Computed values

tetragonal NiCu4Au3 (space group #139) by DFT (r2SCAN) => Ni 3d orbital occupancy per atom 9.0, centroid of the occupied Ni 3d PDOS (E_F = 0) -1.12 eV, Cu 3d orbital occupancy per atom 9.8, centroid of the occupied Cu 3d PDOS (E_F = 0) -2.54 eV, Au 5d orbital occupancy per atom 9.7, centroid of the occupied Au 5d PDOS (E_F = 0) -5.00 eV
Y2Co2SnGeC (space group Cm) by DFT (r2SCAN) => Y 4d orbital occupancy per atom 2.1, Co 3d orbital occupancy per atom 7.8, centroid of the occupied Co 3d PDOS (E_F = 0) -2.35 eV, Sn 5s orbital occupancy per atom 1.3, centroid of the occupied Sn 5s PDOS (E_F = 0) -8.09 eV, Sn 5p orbital occupancy per atom 3.0